| crystal | symmetry | method | result |
|---|---|---|---|
| NdIrH6 | R-3m | r²SCAN | occupation n_5d per Nd atom 1.7; barycentre of the filled part of the Nd 5d band referenced to the valence band edge Ev -2.96 eV; occupation n_5d per Ir atom 8.0; barycentre of the filled part of the Ir 5d band referenced to the valence band edge Ev -2.25 eV; occupation n_1s per H atom 1.2; barycentre of the filled part of the H 1s band referenced to the valence band edge Ev -3.56 eV |
| CrRh6Ir2 | C2/m | r²SCAN | occupation n_3d per Cr atom 4.9; centre of gravity of the occupied Cr 3d states with respect to the Fermi energy -2.30 eV; occupation n_4d per Rh atom 8.2; centre of gravity of the occupied Rh 4d states with respect to the Fermi energy -3.19 eV; occupation n_5d per Ir atom 7.8; centre of gravity of the occupied Ir 5d states with respect to the Fermi energy -3.61 eV |
| RbBeCmF6 | P21/m | r²SCAN | occupation n_2p per F atom 5.6; barycentre of the filled part of the F 2p band referenced to the valence band edge Ev -3.42 eV |
| Ag4CuSn3Se8 | C2/m | r²SCAN | occupation n_5p per Sn atom 1.9; occupation n_4p per Se atom 4.6; centre of gravity of the occupied Se 4p states with respect to the Fermi energy -3.32 eV |
| La2Cu4AgSn3 | P-4m2 | r²SCAN | occupation n_4d per Ag atom 9.8; centre of gravity of the occupied Ag 4d states with respect to the Fermi energy -5.17 eV; occupation n_5s per Sn atom 1.4; centre of gravity of the occupied Sn 5s states with respect to the Fermi energy -7.72 eV; occupation n_5p per Sn atom 3.2; centre of gravity of the occupied Sn 5p states with respect to the Fermi energy -2.66 eV |
| C16H12K2O6 | P21/c | r2SCAN+rVV10 | occupation n_2p per O atom 4.7; barycentre of the filled part of the O 2p band referenced to the valence band edge Ev -3.07 eV |
| NbTe2 | R3m | r2SCAN+rVV10 | occupation n_4d per Nb atom 4.3; centre of gravity of the occupied Nb 4d states with respect to the Fermi energy -2.37 eV; occupation n_5s per Te atom 1.8; centre of gravity of the occupied Te 5s states with respect to the Fermi energy -11.16 eV; occupation n_5p per Te atom 4.2; centre of gravity of the occupied Te 5p states with respect to the Fermi energy -2.78 eV |
| Bi12MnO20 | C2 | r2SCAN+U | occupation n_2p per O atom 5.0; barycentre of the filled part of the O 2p band referenced to the valence band edge Ev -3.34 eV |
| CdCo(AsO4)(OH) | Pnma | r2SCAN+U | occupation n_4s per As atom 0.5; barycentre of the filled part of the As 4s band referenced to the valence band edge Ev -9.57 eV; occupation n_4p per As atom 1.2; barycentre of the filled part of the As 4p band referenced to the valence band edge Ev -5.67 eV; occupation n_2p per O atom 5.1; barycentre of the filled part of the O 2p band referenced to the valence band edge Ev -3.70 eV |
| YbP5 | P21 | r²SCAN | occupation n_5d per Yb atom 1.9; occupation n_4f per Yb atom 13.5; centre of gravity of the occupied Yb 4f states with respect to the Fermi energy -0.96 eV; occupation n_3p per P atom 3.4; centre of gravity of the occupied P 3p states with respect to the Fermi energy -3.91 eV |
| YRhIrB2 | I-4m2 | r²SCAN | occupation n_4d per Y atom 1.9; centre of gravity of the occupied Y 4d states with respect to the Fermi energy -3.25 eV; occupation n_4d per Rh atom 8.1; centre of gravity of the occupied Rh 4d states with respect to the Fermi energy -3.77 eV; occupation n_5d per Ir atom 7.8; centre of gravity of the occupied Ir 5d states with respect to the Fermi energy -4.03 eV |
| RbGdTeSe | R3m | r2SCAN+rVV10 | occupation n_4p per Rb atom 6.0; barycentre of the filled part of the Rb 4p band referenced to the valence band edge Ev -11.01 eV; occupation n_5d per Gd atom 1.8; occupation n_4f per Gd atom 7.1; barycentre of the filled part of the Gd 4f band referenced to the valence band edge Ev -4.93 eV; occupation n_5s per Te atom 1.7 |
| LaYAgAu | F-43m | r²SCAN | occupation n_5d per La atom 2.5; centre of gravity of the occupied La 5d states with respect to the Fermi energy -2.22 eV; occupation n_4f per La atom 0.2; centre of gravity of the occupied La 4f states with respect to the Fermi energy -2.03 eV; occupation n_4d per Y atom 1.9; centre of gravity of the occupied Y 4d states with respect to the Fermi energy -2.13 eV |
| KPbScBr6 | P-31c | r2SCAN+rVV10 | occupation n_4p per Br atom 5.5; barycentre of the filled part of the Br 4p band referenced to the valence band edge Ev -1.53 eV |
| CsRbGeTe3 | C2/m | r2SCAN+rVV10 | occupation n_4p per Ge atom 2.5; occupation n_5s per Te atom 1.8; barycentre of the filled part of the Te 5s band referenced to the valence band edge Ev -10.00 eV; occupation n_5p per Te atom 4.6; barycentre of the filled part of the Te 5p band referenced to the valence band edge Ev -1.31 eV |
| CuScSnSe3 | P21/m | r²SCAN | occupation n_3d per Cu atom 9.7; barycentre of the filled part of the Cu 3d band referenced to the valence band edge Ev -2.25 eV; occupation n_3d per Sc atom 1.7; occupation n_5s per Sn atom 1.9; barycentre of the filled part of the Sn 5s band referenced to the valence band edge Ev -6.09 eV; occupation n_5p per Sn atom 1.6 |